DFT results

r2SCAN gives tetragonal AgZnAsO4 (I-4) (remark: doubtful: two programs disagree under PBEsol) a computed VBM–CBM gap of 1.49 eV. PET-OMat-S (machine-learned potential) gives trigonal Al6PAs4Sb (P3m1) an E_form of -0.42 eV/atom.